{"formula": "monoclinic ZnS (zinc sulfide)", "sg": "Cm", "case": "Zn-site Cd (Cd(Zn)) (site 5 of 5), site fraction 1/15", "xc": "DFT-LDA", "remark": "doubtful: it includes the strain energy of another functional's geometry", "substitution energy [eV]": 0.72}
{"formula": "tetragonal ordered Mg₀.₅Zn₀.₅Te", "sg": "P4̄m2", "case": "Zn-site Ga (Ga(Zn)), site fraction 1/8", "xc": "GGA-PBEsol", "substitution energy [eV]": 1.03}
{"formula": "tetragonal HfZrSi₂O₈", "sg": "I4̄", "case": "Si-site Ga (Ga(Si)) (site 1 of 2), site fraction 1/4", "xc": "LAK", "remark": "doubtful: it includes the strain energy of another functional's geometry", "substitution energy [eV]": 4.71}
{"formula": "cubic Cs₂SiF₆", "sg": "Fm3̄m", "case": "Si-site Sb (Sb(Si)), site fraction 1/4", "xc": "GGA-PBE", "substitution energy [eV]": 6.20}
{"formula": "B2 IrAl", "sg": "Pm-3m", "case": "Sn substituting for Al, 1 in 16", "xc": "WC", "remark": "doubtful: it includes the strain energy of another functional's geometry", "substitution energy [eV]": 3.11}
{"formula": "rhombohedral SnBiSbTe₄", "sg": "R3m", "case": "Bi-site Zn (Zn(Bi)), site fraction 1/4", "xc": "DFT-LDA", "remark": "doubtful: it includes the strain energy of another functional's geometry", "substitution energy [eV]": 0.69}
{"formula": "3C-SiC", "case": "Si-site B (B(Si)), site fraction 1/27", "xc": "GGA-PBE", "substitution energy [eV]": 2.40}
{"formula": "monoclinic ordered Ge₀.₁₂₅Si₀.₈₇₅", "sg": "Pm", "case": "Ge-site As (As(Ge)), site fraction 1/4", "xc": "PET-OMAD-S (machine-learned potential)", "substitution energy [eV]": 0.24}
{"formula": "orthorhombic ZrSSe", "sg": "Imma", "case": "Se-site Te (Te(Se)), site fraction 1/8", "xc": "AM05", "remark": "doubtful: it includes the strain energy of another functional's geometry", "substitution energy [eV]": 0.86}
{"formula": "cubic ordered Sn₀.₁₂₅Si₀.₃₇₅Ge₀.₅", "sg": "P4̄3m", "case": "Sn-site Al (Al(Sn)), site fraction 1/4", "xc": "r2SCAN+rVV10", "remark": "doubtful", "substitution energy [eV]": -0.04}
{"formula": "monoclinic GeSi₂C₂Sn", "sg": "Cm", "case": "Si-site B (B(Si)), site fraction 1/10", "xc": "r2SCAN+D3(BJ)-ATM", "substitution energy [eV]": 0.76}
{"formula": "rhombohedral GaBSb₂", "sg": "R3m", "case": "Sb-site Sn (Sn(Sb)) (next to 3 B and 1 Ga), site fraction 1/14", "xc": "PET-OMat-S (machine-learned potential)", "substitution energy [eV]": -0.15}
{"formula": "CuPt-type GaAs₀.₅Sb₀.₅", "case": "As-site P (P(As)), site fraction 1/7", "xc": "r²SCAN", "substitution energy [eV]": 0.07}
{"formula": "stannite Cu2HgSiTe4", "sg": "I-42m", "case": "B substituting for Si, 1 in 4", "xc": "GGA-PBEsol", "substitution energy [eV]": 1.01}
{"formula": "baddeleyite (ZrO₂)", "case": "Zr-site Si (Si(Zr)), site fraction 1/8", "xc": "rVV10", "remark": "doubtful: it includes the strain energy of another functional's geometry", "substitution energy [eV]": 4.16}
{"formula": "ZrBeSi", "sg": "P63/mmc", "case": "Ge substituting for Si, 1 in 8", "xc": "DFT-LDA", "remark": "doubtful: it includes the strain energy of another functional's geometry", "substitution energy [eV]": 0.22}
{"formula": "cubic Ca-Rh-Sn compound Ca₃Rh₄Sn₁₃", "sg": "Pm3̄n", "case": "Sn-site Pb (Pb(Sn)) (12-fold site), site fraction 1/26", "xc": "PET-OMAD-S (machine-learned potential)", "substitution energy [eV]": 0.05}
{"formula": "NbMoS4", "sg": "Pmma", "case": "Sb substituting for Nb, 1 in 4", "xc": "PET-OMat-S (machine-learned potential)", "remark": "doubtful: it includes the strain energy of another functional's geometry", "substitution energy [eV]": 5.19}
{"formula": "rhombohedral BiSbSTe₂", "sg": "R3m", "case": "Sb-site Cd (Cd(Sb)), site fraction 1/7", "xc": "r2SCAN+D3(BJ)", "substitution energy [eV]": -0.13}
{"formula": "monoclinic NbVO₅ (niobium vanadium oxide)", "sg": "Cm", "case": "Nb-site Hf (Hf(Nb)), site fraction 1/4", "xc": "r2SCAN+rVV10", "substitution energy [eV]": 0.15}
{"formula": "orthorhombic Hf₂ZrTiO₈ (hafnium zirconium titanium oxide)", "sg": "C222", "case": "O-site N (N(O)) (next to 1 Hf, 1 Ti and 1 Zr), site fraction 1/32", "xc": "SevenNet-0 (machine-learned potential)", "substitution energy [eV]": 4.81}
{"formula": "orthorhombic Ti-Ta-Al compound TiTaAl₆", "sg": "Cmmm", "case": "Ti-site Zr (Zr(Ti)), site fraction 1/4", "xc": "PET-MAD-S 1.6 (machine-learned potential)", "substitution energy [eV]": -0.16}
{"formula": "trigonal B₂AlAsSb₂", "sg": "P3m1", "case": "Sb-site Bi (Bi(Sb)) (4-fold site), site fraction 1/8", "xc": "PBE+D3", "remark": "doubtful: it includes the strain energy of another functional's geometry", "substitution energy [eV]": 0.81}
{"formula": "rhombohedral IrCo₃Si₄ (iridium cobalt silicide)", "sg": "R3", "case": "Ir-site Pt (Pt(Ir)), site fraction 1/4", "xc": "WC", "remark": "doubtful: it includes the strain energy of another functional's geometry", "substitution energy [eV]": 0.47}